First-principles data

the third intermediate in the aqueous cleavage of the Si-O bond of SiF3-OSi(NH2)3 (a cluster model of silicon oxynitride) by HF2⁻ (3 further explicit waters, etchant at 1 mol/L, associative path; at this point: adduct) was studied in ωB97M-V/SMD//B3LYP-D4, where its Si(central)–O(leaving) Wiberg index equals 0.56, its net atomic charge of the silicon centre from intrinsic atomic orbitals equals 1.97 e and its IAO charge on the leaving O equals -1.03 e.
the first transition state in the aqueous cleavage of the Si-O bond of Si(CH2SiH3)(OH)2-OSiH3 (a cluster model of a low-k film or a silane's monolayer) by acid hydrolysis with H3O⁺ (3 further explicit waters, etchant at 1 mol/L, associative path; at this point: Si-O forms and H transfer) was studied in ωB97M-V/SMD//B3LYP-D4, where its Si(central)–O(leaving) Wiberg index equals 0.46, its net atomic charge of the silicon centre from intrinsic atomic orbitals equals 1.77 e, its IAO charge on the leaving O equals -0.89 e and its Wiberg bond order of the Si–O bond being formed equals 0.33.